DFT results

r2SCAN predicts that I at a vacancy trap on the Si sublattice of IrSi (iridium monosilicide) [#62] (I next to 6 Ir and 4 Si) (remark: rough, from a coarse k-mesh) has a relaxation volume of 12.0 Å³. LAK on r2SCAN geometries gives an O atom (bonded to 1 In and 2 Ga; 2.70 Å from the defect) at an O vacancy holding two H (charge +2; as one H on metal and a hydroxyl; the missing O was bonded to 2 Ga and 1 Zn; nearest metals Ga at 1.6 Å, Zn at 2.7 Å, Ga at 2.8 Å, Ga at 2.8 Å and Ga at 3.1 Å) in amorphous In-Ga-Zn oxide (In:Ga:Zn = 1:2:1) (remark: such values missed their lab check; a learned potential made the glass) a quadrupole coupling C_Q of ¹⁷O of 5.16 MHz. r2SCAN gives W substituting for Ni at the Σ5 (210)[001] symmetric tilt grain boundary in CsCl-type NiAl (5.45 solute atoms per nm²) (remark: the solute changed the boundary's structure) a shortest W-Al distance of 2.63 Å, a shortest W-Ni distance of 2.67 Å, a shortest W-W distance of 2.86 Å and an expansion normal to the boundary, relative to the clean one of 0.17 Å. r2SCAN gives NbAl3 (niobium trialuminide) [#139] (D022 structure, in uniaxial strain normal to (100), lateral lattice held) a volume change (at 1.2% tensile strain) of 1.2 %, a volume change (at 3% tensile strain) of 3.0 %, a volume change (at 6% tensile strain) of 6.0 %, a volume change (at 9% tensile strain) of 9.0 %, a volume change (at 12% tensile strain) of 12.0 % and a volume change (at 15% tensile strain) of 15.0 %. r2SCAN+rVV10 gives XeF2 adsorbed on aminated monoclinic HfO2(001), with 3.8 bridging NH2 and 3.8 bridging OH per nm² (coverage 0.95 per nm², reacted: split into Xe (unbound) and 2 × F (on Hf), 2 Xe-F bonds opened) (remark: not checked against measurements; the surface is metastable, as it has a lower form; other products may be lower) a reactive adsorption energy from the gas (negative if exothermic) of -3.44 eV. r2SCAN predicts that H-containing P_Si complex near the SiO2/Si(001) interface (model no. 3) (7.7 Å into the Si from interface 1) (remark: one site in one model; shallow levels aren't counted; the passivant doesn't stay bonded at the defect; its depth differs with its charge) has a stable charge with the Fermi level at the VBM of Si of 2 e and a stable charge with the Fermi level at the CBM of Si of 0.00 e. LAK on r2SCAN geometries gives a Ga atom (neighbours O at 1.87, 1.88 and 1.90 Å; nearest metal Ga at 2.99 Å; 3.79 Å from the defect) with the most spin in its sphere at an O vacancy holding one H (charge 0; as H on metal; the missing O was bonded to 3 Ga; nearest metals Ga at 2.0 Å, Ga at 2.1 Å, Ga at 2.1 Å, Ga at 3.0 Å and Ga at 3.2 Å) in glassy Ga2O3 (remark: a learned potential made the glass; this form is never the stable one in HSE06) a net s spin on the atom (in its PAW sphere) of 0.181 electrons, a net p spin on the atom (in its PAW sphere) of 0.127 electrons and a net d spin on the atom (in its PAW sphere) of 0.001 electrons. one-shot HSE06 on r2SCAN+rVV10 orbitals and geometries predicts that a free-standing brookite TiO2 nanosheet with (010) faces and 6 cation layers (indexed on a 9.2 × 5.4 × 5.1 Å cell, with 2 HF taken up on each face per 47 Å² cell) (remark: not checked against measurements; sensitive to the arrangement of H; one-shot gaps come out too wide in this compound; the k-mesh can miss a band edge) has an electron affinity (from the bulk band edge, face with the higher vacuum level) of 4.72 eV and an electron affinity (from the bulk band edge, face with the lower vacuum level) of 4.34 eV.